Simulation summary

monoclinic RaBi2F8 (space group C2/m) by r²SCAN -> mean net atomic charge of Ra from Bader analysis 1.79 e, mean net atomic charge of Bi from Bader analysis 2.28 e, mean net atomic charge of F from Bader analysis -0.79 e
orthorhombic Ti4Mn3Cu (space group Pmmm) by r²SCAN -> mean net atomic charge of Ti from Bader analysis 1.08 e, mean net atomic charge of Mn from Bader analysis -1.02 e, mean net atomic charge of Cu from Bader analysis -1.24 e
orthorhombic V3MoMn4 (space group Pmmm) by r²SCAN -> mean net atomic charge of V from Bader analysis 0.61 e, mean net atomic charge of Mo from Bader analysis -0.17 e, mean net atomic charge of Mn from Bader analysis -0.41 e
Ni2ZrTe3 (space group P21/m) by r2SCAN+rVV10 -> mean net atomic charge of Ni from Bader analysis -0.14 e, mean net atomic charge of Zr from Bader analysis 1.65 e, mean net atomic charge of Te from Bader analysis -0.45 e
monoclinic Ca5PbTe6 (space group C2/m) by r2SCAN+rVV10 -> mean net atomic charge of Ca from Bader analysis 1.48 e, mean net atomic charge of Pb from Bader analysis 0.83 e, mean net atomic charge of Te from Bader analysis -1.37 e
monoclinic Ca2Ru3O8 (space group C2/m) by r²SCAN -> mean net atomic charge of Ca from Bader analysis 1.63 e, mean net atomic charge of Ru from Bader analysis 1.83 e, mean net atomic charge of O from Bader analysis -1.09 e
ZrNbFe (space group Amm2) by r²SCAN -> mean net atomic charge of Zr from Bader analysis 1.19 e, mean net atomic charge of Nb from Bader analysis -0.30 e, mean net atomic charge of Fe from Bader analysis -0.90 e
orthorhombic VRuAs (space group Pnma) by r²SCAN -> mean net atomic charge of V from Bader analysis 1.14 e, mean net atomic charge of Ru from Bader analysis -0.54 e, mean net atomic charge of As from Bader analysis -0.60 e
tetragonal Rb4CuZn3F12 (space group I4/mmm) by r2SCAN+U -> mean net atomic charge of Rb from Bader analysis 0.90 e, mean net atomic charge of Cu from Bader analysis 1.45 e, mean net atomic charge of Zn from Bader analysis 1.51 e, mean net atomic charge of F from Bader analysis -0.80 e
monoclinic VOF (space group P2/m) by r2SCAN+U -> mean net atomic charge of V from Bader analysis 2.00 e, mean net atomic charge of O from Bader analysis -1.22 e, mean net atomic charge of F from Bader analysis -0.78 e
Sr2Ca6IrPt (space group Fm-3m) by r²SCAN -> mean net atomic charge of Sr from Bader analysis 0.59 e, mean net atomic charge of Ca from Bader analysis 1.08 e, mean net atomic charge of Ir from Bader analysis -4.18 e, mean net atomic charge of Pt from Bader analysis -3.46 e
cubic Cu6NiGeS8 (space group F-43m) by r²SCAN -> mean net atomic charge of Cu from Bader analysis 0.62 e, mean net atomic charge of Ni from Bader analysis 0.69 e, mean net atomic charge of Ge from Bader analysis 1.37 e, mean net atomic charge of S from Bader analysis -0.72 e
tetragonal LaNiRhGaSn (space group P4/nmm) by r²SCAN -> mean net atomic charge of La from Bader analysis 1.55 e, mean net atomic charge of Ni from Bader analysis -0.72 e, mean net atomic charge of Rh from Bader analysis -0.78 e, mean net atomic charge of Ga from Bader analysis -0.13 e, mean net atomic charge of Sn from Bader analysis 0.08 e
monoclinic Tl3Ca2PaSe6 (space group C2/m) by r2SCAN+rVV10 -> mean net atomic charge of Tl from Bader analysis 0.57 e, mean net atomic charge of Ca from Bader analysis 1.49 e, mean net atomic charge of Pa from Bader analysis 2.15 e, mean net atomic charge of Se from Bader analysis -1.14 e
monoclinic AgInAl4Te8 (space group C2) by r2SCAN+rVV10 -> mean net atomic charge of Ag from Bader analysis 0.12 e, mean net atomic charge of In from Bader analysis 0.83 e, mean net atomic charge of Al from Bader analysis 1.97 e, mean net atomic charge of Te from Bader analysis -1.10 e
C12H14Cl2O5S (space group P-1) by r2SCAN+rVV10 -> mean net atomic charge of C from Bader analysis 0.20 e, mean net atomic charge of H from Bader analysis 0.21 e, mean net atomic charge of O from Bader analysis -1.24 e, mean net atomic charge of S from Bader analysis 1.25 e, mean net atomic charge of Cl from Bader analysis -0.25 e
hexagonal MnPtGa (space group P-6m2) by r²SCAN -> mean net atomic charge of Mn from Bader analysis 0.90 e, mean net atomic charge of Pt from Bader analysis -1.20 e, mean net atomic charge of Ga from Bader analysis 0.30 e
TiCu2P2 (space group P63/mmc) by r²SCAN -> mean net atomic charge of Ti from Bader analysis 1.53 e, mean net atomic charge of Cu from Bader analysis 0.28 e, mean net atomic charge of P from Bader analysis -1.04 e
monoclinic PdAgSb6 (space group C2/m) by r2SCAN+rVV10 -> mean net atomic charge of Pd from Bader analysis -0.49 e, mean net atomic charge of Ag from Bader analysis -0.15 e, mean net atomic charge of Sb from Bader analysis 0.11 e
hexagonal LiBa3RuIrO9 (space group P6_3mc) by r²SCAN -> mean net atomic charge of Li from Bader analysis 0.91 e, mean net atomic charge of Ba from Bader analysis 1.63 e, mean net atomic charge of Ru from Bader analysis 2.00 e, mean net atomic charge of Ir from Bader analysis 2.12 e, mean net atomic charge of O from Bader analysis -1.10 e
Ta2CrSi6 (space group C222) by r²SCAN -> mean net atomic charge of Ta from Bader analysis 0.90 e, mean net atomic charge of Cr from Bader analysis 0.61 e, mean net atomic charge of Si from Bader analysis -0.40 e
rhombohedral Ti2Mn3Co (space group R-3m) by r²SCAN -> mean net atomic charge of Ti from Bader analysis 1.16 e, mean net atomic charge of Mn from Bader analysis -0.44 e, mean net atomic charge of Co from Bader analysis -1.02 e
monoclinic Ba2P2S6 (space group P2_1/c) by r2SCAN+rVV10 -> mean net atomic charge of Ba from Bader analysis 1.54 e, mean net atomic charge of P from Bader analysis 1.36 e, mean net atomic charge of S from Bader analysis -0.96 e
RuPt2Au (space group R-3m) by r²SCAN -> mean net atomic charge of Ru from Bader analysis 0.34 e, mean net atomic charge of Pt from Bader analysis -0.16 e, mean net atomic charge of Au from Bader analysis -0.01 e